Calculated properties

trigonal BiNbCl (P3m1), 2D sheet, thickness of 4 layers | SCAN (remark: doubtful: the differences between the cells may be largely numerical noise or rounding) | DOS within ~0.2 eV of E_F 0.512 states/eV per atom